## CaCu$_{3}$O$_{4}$ [Cmmm, no. 65]
MACE-MPA-0 (machine-learned potential) results
remark: without LO-TO splitting
highest zone-center phonon: 529 cm⁻¹